Simulation summary

ZrTiSe2Te2 (Pm, no. 6), Se-site As (next to 2 Ti and 1 Zr), 1 in 8 by rev-vdW-DF2 -> density of states N(E) averaged over approximately EF ± 0.4 eV 0.359 states/eV per atom
titanium vanadium ruthenium carbide (TiVRuC) (P-3m1, no. 164), Ru-site Ir, 25% Ir by DFT (PBEsol) -> density of states N(E) averaged over approximately EF ± 0.4 eV 0.685 states/eV per atom
barium manganese phosphide (BaMn2P2) (I4/mmm, no. 139), P-site C, 1 in 10 by DFT (PBEsol) -> density of states N(E) averaged over approximately EF ± 0.4 eV 0.744 states/eV per atom, spin polarization near EF -34.63 %, net spin magnetisation per cell 12.29 Bohr magnetons, maximum site-projected spin moment 1.254 Bohr magnetons
fcc iridium (Fm-3m, no. 225) by DFT (r2SCAN) -> density of states N(E) averaged over approximately EF ± 0.4 eV 0.849 states/eV per atom
carborundum (Pmm2, no. 25), under +2.4% of biaxial strain in the (010) plane by TPSS -> density of states N(E) averaged over approximately EF ± 0.4 eV 0.141 states/eV per atom
magnesium nickel hydride (MgNiH2) (P4/mmm, no. 123), under +1% of biaxial strain in the (001) plane (on the ordered crystal's own axes) by LAK -> density of states N(E) averaged over approximately EF ± 0.4 eV 0.176 states/eV per atom
tungsten molybdenum silicide (W2MoSi6) (Fmmm, no. 69), neutral Si vacancy (next to 1 Mo, 5 Si and 4 W), 27-atom cell by r²SCAN+SOC -> density of states N(E) averaged over approximately EF ± 0.4 eV 0.336 states/eV per atom
ThOs2B2 (Fddd), Ir substituting for Os, 25% Ir by DFT (PBEsol) -> density of states N(E) averaged over approximately EF ± 0.4 eV 0.430 states/eV per atom